compound	symmetry	functional	remark	ΔE_mix vs. I4/mmm FeCo2In4 and I4/mmm FeCo2Ga4 [meV/atom]
orthorhombic FeCo2In2Ga2	Fmmm	HISS	doubtful	38.19